Simulation summary

HfBaTe₃ (Pnma, no. 62) | r²SCAN | net moment: 0.00 μB/atom
MoBi₆O₉Cl₆ (C2/m, no. 12) | r2SCAN+D4 | energy of formation: -1.56 eV/atom
stannite CuZn2GaSe4 (I-42m) | HSE | computed band gap: 1.76 eV
MoCaBa₂O₆ (I4/m, no. 87), (001) face, against: GaAs | band alignment (HSE06, as a correction to r2SCAN+rVV10) (remark: from the mean of two faces 1.1 eV apart) | limiting barrier from GaAs by HSE06: 0.53 eV
X1-La₂SiO₅, (10-1) face, against: GaAs | r²SCAN | semilocal ionisation energy: 6.21 eV | semilocal electron affinity: 1.10 eV
V3AuB5 (P-3m1) | r²SCAN | density: 8.08 g/cm³ | energy above competing phases: 59 meV/atom | cohesive energy: 6.02 eV/atom | states at Fermi level: 0.47 per eV per atom
LiSr2TcO6 (I4/m) | DD-r2SCANH with spin-orbit coupling | computed band gap: 2.74 eV
Au₁₄Ba₁₃As₁₄ (P-3, no. 147) | r²SCAN | computed band gap: 0.00 eV
CdCuLiSiSe₄ (I-4, no. 82) | HSE | computed band gap: 2.15 eV
Al₂RhNiTh (P4/nmm, no. 129) | DFT-LDA | bulk modulus: 142 GPa
W₇Ti₂NaSi₁₈N₃₆ (P-6m2, no. 187) | r²SCAN | volume: 11.6 Å³/atom
Ni26Pt5AuSnGe30B (Pm) | r²SCAN | shear modulus: 64 GPa | Young's modulus: 169 GPa
Ta₅Se₁₁ (Cmcm, no. 63) | r2SCAN+rVV10 | exfoliation energy: 27.2 meV/Å²
Sb₃AsTe₂ (P3m1, no. 156) | r2SCAN+D4 | density: 6.35 g/cm³ | energy above competing phases: 18 meV/atom | states at Fermi level: 0.07 per eV per atom
HgAgTeI (P2₁2₁2₁, no. 19), element: Te | r2SCAN, initial state alone | mean initial-state estimate of the Te 3d5/2 binding energy: 571.68 eV | range of the initial-state estimates of Te 3d5/2 over the sites: 0.00 eV
Cu₂Ni₃Lu (R3m, no. 160) | r²SCAN | shear modulus: 67 GPa | Young's modulus: 177 GPa
GaYS₂ (R-3m, no. 166) | r²SCAN | shear modulus: 29 GPa | Young's modulus: 71 GPa
zinc-blende GeSi | r²SCAN | density: 3.92 g/cm³ | energy above competing phases: 13 meV/atom | cohesive energy: 4.26 eV/atom
Al2GeO4F2 (P42/mnm) | r²SCAN | energy of formation: -2.86 eV/atom
Be₂B₂O₅ (C2/c, no. 15) | r²SCAN | mean surface energy of the equilibrium shape: 0.57 J/m² | share of the equilibrium shape on its main form of face: 49 % | flatness of the equilibrium shape: 2.42 | elongation of the equilibrium shape: 1.1 | sphericity of the equilibrium shape: 0.78 | formation energy of a 5 nm particle: -2.647 eV per atom
BiScO4 (P2/c) | r2SCAN+rVV10 | volume: 12.5 Å³/atom
LiSbO₃ (Pnna, no. 52) | r²SCAN | density: 5.42 g/cm³ | energy above competing phases: -51 meV/atom | cohesive energy: 4.38 eV/atom
Nb₄LiNa₃O₁₂ (R-3, no. 148) | GGA-PBEsol | volume: 12.4 Å³/atom
ReNbO₆ (P-1, no. 2) | r2SCAN+rVV10 | energy of formation: -2.11 eV/atom